Simulation summary

[HSE] TiN2O2F6 (P-3m1, no. 164): calculated minimum direct energy gap = 4.69 eV
[r²SCAN] Sc5As2Te4(11-3) slab (P2/m, no. 10): electron work function = 4.0 eV
[r2SCAN+rVV10] GeIrSe (P21/c, no. 14): magnetic moment = 0.0 Bohr magnetons per atom
[anisotropic Eliashberg theory in r2SCAN] MoRe (Pm-3m, no. 221): Tc within anisotropic Migdal-Eliashberg theory at the r2SCAN level = 18.3 K [measured: MoRe (phase not stated): superconducting temperature 7.8 K]
[r2SCAN+rVV10] In2Se3 (Cc, no. 9): formation enthalpy = -0.7 eV/atom [measured: In2Se3 (phase not stated): formation enthalpy -0.7164 eV/atom (298 K)]
[r2SCAN+rVV10] Ag2Be7Te8 (P-4m2): magnetic moment = 0.0 Bohr magnetons per atom
[r²SCAN] WFeSn (F-43m, no. 216): ε_elec from r2SCAN = 28.20
[r²SCAN] wurtzite BeTe, temperature: 300: r2SCAN BTE lattice thermal conductivity along c at 300 K = 58.16 W/m-K
[r²SCAN] CdZnSn2GeTe5 (R3m, no. 160): formation enthalpy = -0.3 eV/atom
[r²SCAN] Ag4ZnP12 (P21/c): calculated E_gap = 0.8 eV
[HSE] Zn2AuInTe4 (Pc, no. 7): calculated E_gap = 1.1 eV
[r²SCAN] NaAlO2 (I-42d, no. 122): ε(0) = 6